Calculated properties

rhombohedral CaAs2S4 [R-3m, #166]
functional: rev-vdW-DF2
G_H: 27.09 GPa
isotropic Young's modulus in the Voigt–Reuss–Hill (VRH) scheme: 66.90 GPa
c11: 106.2 GPa
c12: 33.82 GPa
c13: 21.34 GPa

rhombohedral FeBiB2O6 [R-3, #148], with the lattice vectors of YFeB2O6
functional: HSE06
max. atomic spin moment m_s: 4.210 μ_B